Computed values

Y6AlSi2 in P-62m by DFT-r2SCAN -> net spin moment 0.55 μB/atom
Ac4BiTe3 in No. 139 by DFT-r2SCAN -> net spin moment 0.00 μB/atom
Ga2SiS in No. 122 by QSGW -> theoretical bandgap energy 2.47 eV
SrPr3Ir2Ge6 in No. 191 by DFT-r2SCAN -> mean atomic volume 22.8 Å3/atom
zircon-type dysprosium orthoarsenate by DFT-HSE06 (remark: 4f levels left out) -> theoretical direct band gap 6.14 eV, theoretical band gap in the presence of spin-orbit coupling 6.14 eV
Ac2MgO2 in No. 139 by r²SCAN, with independent particles -> imaginary refractive index k of the film at 365 nm 1.49, thin-film refractive index (n) at λ = 365 nm 1.42
Zr4SiC3 in No. 194 by DFT-r2SCAN -> plasma energy ħω_p (r2SCAN) 4.23 eV, ρ(300 K) for 8 nm × 8 nm wire from r2SCAN 46.5 μΩ-cm, electrical resistivity due to phonon scattering at 77 K, calculated with Ziman's formula and the r2SCAN functional 4.13 μΩ-cm, r2SCAN Drude scattering time τ at 300 K 9.3 fs, phonon-limited temperature coefficient of resistivity α (300 K) 0.402 % per K, maximum-to-minimum directional resistivity ratio from the r²SCAN functional 1.16
Cu2CdSnTe2Se2 in C2, (111) surface by r²SCAN+rVV10 (remark: may be polar) -> E_surf 0.50 J m⁻²